- YSbTeSe (space group R3m), on the lattice of YBiTeSe: DFT-PBEsol mean nearest-neighbor separation 2.944 Å, mean bond length between the Sb site and its 3 nearest neighbours 2.804 Å
- rhombohedral aluminum selenide (space group #146), +2.25% biaxial strain in the (0001) plane, other dimensions held: DFT-r2SCAN mean nearest-neighbor separation 2.362 Å, shortest Se–neighbor distance in the first coordination shell 2.288 Å, maximum first-shell Se–neighbour separation r_max 2.750 Å
- trigonal B3NAs2 (space group #156), on the lattice of B3NP2: DFT-PBE mean nearest-neighbor separation 1.769 Å, mean bond length between the As site and its 4 nearest neighbours 1.928 Å
- 2H-germanium, +1.5% shear strain between [1-100] and [0001]: DFT-PBE mean nearest-neighbor separation 2.489 Å, shortest Ge–neighbor distance in the first coordination shell 2.488 Å, maximum first-shell Ge–neighbour separation r_max 2.508 Å